Calculated properties

At the DFT (r2SCAN) level, KNiPS4 [#136] (biaxially strained by +3% in the (001) plane, cell otherwise fixed) shows an effective mass of electrons of 1.31 m0.
At the DFT (PBEsol) level, Mg3ReH7 [P63/mmc] shows a formation energy from the elements of -0.30 eV per atom.
According to DFT (PBEsol), GeSi2 [P-3m1] (+1.2% uniaxial strain along [1-100]) has a mean atomic volume of 21.0 Å³ per atom.
At the MACE-MPA-0 (machine-learned potential) level, tetragonal perovskite PTO (ε_[110] = -1.5%, uniaxial) shows a total energy per atom referenced to zero strain of 1.834 meV per atom and a σ (uniaxial, tension positive) of -2.712 GPa.
Experimentally, GeO2 (rutile, P42/mnm) has a band gap of 4.68 eV. At the HSE06@PBE level, GeO2 [Fddd] shows a calculated VBM–CBM gap of 4.91 eV.
According to PET-MAD-S 1.6 (machine-learned potential), Nb3O8W [#10] has a VRH shear modulus G of 81.22 GPa and an E_Hill of 218.4 GPa.
According to hybrid DFT (HSE06), AuAlCl2Br2 [Cm] has a calculated VBM–CBM gap of 2.54 eV.
At the HSEsol level, cubic BiRb3 (ε_[111] = +1.5%, uniaxial) shows a calculated VBM–CBM gap of 0.45 eV.
At the MS2 level, a two-dimensional (2D) nanosheet of cobalt ditelluride (+2% equibiaxial in-plane strain) shows an electronic density of states near the Fermi level (within about 0.2 eV) of 0.738 states/eV per atom.
According to DFT (r2SCAN), Au2C [#136] (remark: doubtful: it includes the strain energy of another functional's geometry) has a formation energy from the elements of 1.38 eV per atom.
According to DFT (LDA), CdMgS6Zn4 [#160] (biaxial ε∥ = +0.5%, (11-20) plane) has a unit-cell edge length c of 57.12 Å, a density of 4.060 g/cc, a nearest-neighbor distance averaged over all atoms of 2.325 Å, a shortest S–neighbor distance in the first coordination shell of 2.294 Å, a maximum first-shell bond length around sulfur of 2.490 Å and a relative change in the (11-20) interplanar spacing of -0.467 %.
According to DFT (PBEsol), CoZn [P-6m2] has a lowest Γ-point phonon frequency excluding acoustic modes (imaginary reported as negative) of 134.7 1/cm.
According to DFT (PBE), AsFe3O7 [#160] has a maximum local spin moment of 4.023 μ_B.
At the DFT (LDA) level, C3Si2 [#160] (biaxially strained by -3% in the (11-20) plane, cell otherwise fixed) shows a total energy per atom referenced to zero strain of 35.43 meV per atom and an average in-plane stress (tensile positive) of -21.38 GPa.
At the DFT (PBEsol) level, a two-dimensional (2D) nanosheet of germanium telluride shows a hole eff. mass (directional harmonic avg.) of 0.075 m0.
According to PBE+D3(BJ), MoReTe4 [P-3m1] has a formation energy from the elements of -0.04 eV per atom.